{"formula": "SiO₂ in the amorphous state", "case": "one CO molecule, at one supercell's bottleneck, ringed by 9 Si and 9 O atoms and centred 2.25 Å from the nearest atom of the empty host, with a closest C–O contact of 2.56 Å", "xc": "r²SCAN on r²SCAN+rVV10 geometries", "remark": "not checked against measurements; a learned potential made the glass", "energy barrier for permeation from the gas phase to the highest saddle point on the most favourable path through the glass [eV]": 1.01, "diffusion barrier (highest point on the lowest-barrier path through the glass, relative to the lowest-energy site) [eV]": 1.13}